DFT results

CHGNet 0.3.0 (machine-learned potential) run on SrAlO3 [Pm-3m], +3% shear strain between [110] and [001] (remark: without LO-TO splitting) finished: top optical phonon = 557 cm⁻¹
BEEF-vdW run on ZrAuAl [P63/mmc] finished: elastic constant C33 = 118.1 GPa, elastic constant C44 = 50.95 GPa, Poisson's ratio (Hill average) = 0.320, longitudinal speed of sound in a polycrystal = 4.427 km/s, transverse speed of sound in a polycrystal = 2.278 km/s, elastic Debye temperature = 286.2 K